Formula	Space group	System	Functional	D(E) averaged from about 0.4 eV below to about 0.4 eV above EF [states/eV per atom]
trigonal hafnium niobium carbide (HfNb2C3)	P-3m1	Ta_Nb, substituted fraction x = 1/8	r2SCAN+SOC	0.287